DFT results

- Cd2GeSiP4(103) in I-4: r2SCAN meta-GGA (remark: may be polar) surface energy 0.9 J m⁻²
- Cs2CaSiO4(100) in Pca21: r2SCAN meta-GGA surface energy 0.7 J m⁻²
- Ca2Pd(10-10) in P-62m: r2SCAN meta-GGA surface energy 0.5 J m⁻²
- Ag2ZnO2 in P41212, (210) surface: r2SCAN meta-GGA surface energy 0.9 J m⁻²
- kyawthuite (bismuth antimonate), (11-1)-oriented surface: r2SCAN meta-GGA surface energy 0.8 J m⁻²
- In2WO4(102) in P212121: r2SCAN+rVV10 (remark: perhaps lowered by a distortion) surface energy 0.6 J m⁻²
- B2 TiRu(111) in Pm-3m: r2SCAN meta-GGA surface energy 3.1 J m⁻²
- AgPbRu2O7 in Imma, (100) surface: r2SCAN meta-GGA surface energy 1.0 J m⁻²
- La4IrO7(111) in C2/m: r2SCAN meta-GGA surface energy 0.9 J m⁻²
- La2Si(101) in I4/mcm: r2SCAN meta-GGA surface energy 0.8 J m⁻²
- Li3Cd6In3Te4Se8(103) in P-4: r2SCAN+rVV10 surface energy 0.5 J m⁻²
- NaBiTe2 in Fd-3m, (110) surface: r2SCAN+rVV10 surface energy 0.5 J m⁻²